Computed values

compound & symmetry & case & theory & remark & result \\
\hline
Cu(CH3N(CH3)CH2CH(CH2)O) adsorbed on Al-terminated θ-CuAl2(001) & - & - & rev-vdW-DF2 & - & length of the Cu–N bond in the adsorbed state 2.07 Å; maximum C-N bond length within the adsorbate 1.50 Å \\
CC(C)NH$_2$(ads) → CCNH$_2$(ads) + C(ads) on Co(0001) & - & - & rev-vdW-DF2 & this method missed its lab check & intrinsic activation energy of the surface step, from the adsorbed reactant 1.12 eV \\
(001)-oriented SrRuO$_3$/P4mm-BaTiO$_3$/SrRuO$_3$ heterostructure with RuO$_2$-terminated electrodes under short-circuit boundary conditions & - & 17 cation planes thick, ending in BaO, cubic perovskite SrRuO3 strained to fit the film, abrupt single-domain model, with Pb in place of all the outermost cations at its top interface & RPBE on r²SCAN+rVV10 geometries & not checked against measurements; sensitive to spin; a band edge may be pinned at the Fermi level; a band edge is near the Fermi level in r2SCAN+rVV10, so carriers may spill into the film & shift in the average of the top and bottom electron barriers on switching the polarization from down to up 0.11 eV \\
amorphous indium gallium zinc oxide with an atomic ratio of In:Ga:Zn = 1:2:1 & - & In atom (with a share of the trapped electrons; neighbours O at 2.06, 2.07, 2.26 and 2.32 Å; nearest metal In at 2.92 Å; 5.35 Å from the defect) at interstitial H (charge -1; as a hydroxyl; nearest metals In at 2.5 Å, In at 2.6 Å, In at 2.6 Å, Ga at 2.9 Å and In at 3.0 Å) & r²SCAN ΔSCF & not checked against measurements; a learned potential made the glass; it may ionize in a larger cell; metals trap two of the electrons, and in HSE06 such forms are almost never as stable as charge +1; includes a lasting rearrangement of the glass; without the cell's charged background, about 0.2 eV higher per unit of positive charge & In 3d BE shift vs. mean In BE of the defect-free film -0.24 eV \\
the reaction Al(N(CH3)2)2(Cp)* → Al(N(CH3)2)2* + (Cp)* on Al/Ni-terminated NiAl(110) & - & - & rev-vdW-DF2 & this method missed its lab check & intrinsic activation energy of the surface step, from the adsorbed reactant 0.76 eV; saddle-point energy with respect to the gaseous reactant -1.73 eV \\
Cl-covered Si(001)-2×1 & - & reaction SiH4(g) + Cl* → SiH3* + HCl(g) (exchange with a surface group; the two bonds swap partners) at a surface Si atom, 2.36 nm² cell & ωB97M-V//r²SCAN+rVV10 with a CCSD(T) cluster correction & not checked against measurements; other bonds change too & activation energy with respect to the adsorbed reactant 2.06 eV; TS energy vs. separated reactants 1.93 eV; ΔE‡_rev (adsorbed products) 1.29 eV \\
ordered Hf$_{0.5}$Zr$_{0.5}$O$_2$ & Pc & C diffusing interstitially, an ordered alloy, path: the lowest for long-range travel along one line, charge -2 & r²SCAN & a rival form or path lies close; not checked against measurements & minimum eigenvalue of ΔP$_{ij}$ = P$_{ij}$(saddle) − ⟨P$_{ij}$(ground state)⟩, averaged over orientations, P being the elastic dipole tensor (positive for expansion) -12.5 eV; ΔP$_2$ (ΔP$_1$ ≤ ΔP$_2$ ≤ ΔP$_3$), principal values of the saddle-point elastic dipole minus the orientation-averaged ground-state dipole, positive = expansive -5.0 eV; highest principal value of the activation elastic dipole tensor (saddle point minus orientation-averaged ground state, positive for expansion) 7.1 eV \\
a-Si$_3$N$_4$ surface bearing 4.3 NH$_2$ groups and 4.3 NH groups per nm² & - & bis(ethylcyclopentadienyl)ruthenium adsorbed on a full inhibitor layer of 2,2,6,6-tetramethyl-3,5-heptanedione (enol) (bound by Hthd + NH2* → C11H19O2* + NH3; 1.7 per nm²), surface cell area 1.16 nm², p = 10 Pa & transition-state theory on optB88-vdW//r²SCAN+rVV10 & not checked against measurements; one patch of a glass that a learned potential made; the slab has a lower form; with estimated vibrations & lg θ$_{eq}$ for molecular adsorption at 250 °C, with no reactions considered -4.8 \\